GFN1-xTB (tight binding) predicts that AlGaP2 [P-4m2, tetragonal] has an energy of mixing from AlP and GaP in the F-43m structure of -46.26 meV/atom.
MACE-MPA-0+D3(BJ) (machine-learned potential) predicts that Al3GaP4 [P-43m, cubic] has an energy of mixing from AlP and GaP in the F-43m structure of 3.748 meV/atom.